Calculated properties

NaBa<sub>4</sub>B<sub>3</sub>N<sub>6</sub> [Im-3m] | r2SCAN | density: 4.62 g/cc | signed distance to the hull of all other phases (positive above): -39 meV per atom | atomization energy per atom: 5.22 eV/atom; vs experimental value: density 4.61 g/cm³ (cubic, calculated from X-ray cell)